Within r2SCAN+rVV10, the band of the antisymmetric N-H stretch of weakly hydrogen-bonded NH2 bonded to Si (2 modes per cell) at the reacting site after the step N-H* + HfCl4 → N-HfCl3* + HCl on NH₂-terminated α-cristobalite SiO₂(101) (4.9 NH₂/nm²) (lateral cell size 1.6 nm²) (remark: such values missed their lab check in r2SCAN+rVV10; one of several forms of this termination; the product may have lower forms) is found to have a harmonic freq. (intensity-weighted avg.) of 3584 cm⁻¹ and a harmonic band position after H → D exchange of 2638 cm⁻¹.